Calculated properties

amorphous SiO2 with 4.1 OH per nm², C atom (in C5H15N2Si; bonded to 3 H and N; one of 4 alike) of the adsorbed product of the step O-H* + SiMe2(NMe2)2 → O-SiMe(NMe2)2* + CH4, coverage 0.69 per nm² | HSE06 ΔSCF on r2SCAN+rVV10 geometries (remark: not checked against measurements; one small patch, and a learned potential made the glass; the surface is metastable, as it has a lower form; the product may have lower forms) | C 1s BE shift referenced to C attached to 3 H and one N in BDMADMS vapor: -0.05 eV